DFT results

In4GeO8 [C2/m, #12]; PBEsol; mean distance from the In site to its first shell of neighbours 2.129 Å